Computed values

Q: What does r²SCAN give for a neutral interstitial oxygen atom in Ag7Cu in I4/mmm (32-atom supercell, Ag-rich conditions) (remark: doubtful)?
A: The formation enthalpy is -0.08 eV.

Q: What does r²SCAN give for a neutral Sc-on-Al antisite in ScPt3Al2 in P63/mmc (48-atom cell, from the pure elements)?
A: The formation enthalpy is 0.13 eV.

Task: estimate the LDA result for a neutral scandium vacancy defect in YScGa2N4 in P2/m (32-atom supercell, elemental reference states) (remark: doubtful: it includes the strain energy of another functional's geometry).
Answer: formation enthalpy 8.65 eV

Q: What does vdW-DF-cx give for a neutral Ba vacancy in BaMg5Ga2 in Immm (32-atom cell, from the pure elements) (remark: doubtful: it includes the strain energy of another functional's geometry)?
A: The formation enthalpy is 3.49 eV.

Q: What does PET-OMat-S (machine-learned potential) give for neutral silver on the hafnium site in HfPt6Ag in P4/mmm (32-atom supercell, elemental reference states)?
A: The formation enthalpy is 4.80 eV.

Task: estimate the HSE06 result for a neutral In vacancy in In3Ga4As7 in R3 (28-atom cell, from the pure elements) (remark: doubtful: it includes the strain energy of another functional's geometry).
Answer: formation enthalpy 4.31 eV

Q: What does HSE06 give for a neutral Sr vacancy (site 2 of 2) in Sr4HfCoO8 in Cmmm (28-atom cell, from the pure elements)?
A: The formation enthalpy is 9.31 eV.

Task: estimate the LAK result for a neutral arsenic vacancy defect (site 1 of 7) in Al8As7Sb in Cm (48-atom supercell, elemental reference states) (remark: doubtful: it includes the strain energy of another functional's geometry).
Answer: formation enthalpy 4.32 eV

Q: What does r2SCAN+D3(BJ) give for neutral titanium on the aluminum site in Ti5Ru4Al in P4/mmm (40-atom supercell, elemental reference states) (remark: doubtful: it includes the strain energy of another functional's geometry)?
A: The formation enthalpy is 0.06 eV.

Task: estimate the SCAN result for a neutral phosphorus self-interstitial in InGa5P6 in R3 (24-atom supercell, elemental reference states) (remark: doubtful: it includes the strain energy of another functional's geometry).
Answer: formation enthalpy 3.28 eV

Task: estimate the PBEsol result for a neutral oxygen vacancy defect (next to 2 La and 2 Lu) in La4YLuO9 in Cm (30-atom supercell, elemental reference states).
Answer: formation enthalpy 6.52 eV

Task: estimate the PET-MAD-S 1.6 (machine-learned potential) result for neutral magnesium on the rhodium site (next to 4 In and 4 Mg) in Mg2Rh3In in Cmmm (54-atom supercell, elemental reference states).
Answer: formation enthalpy 0.62 eV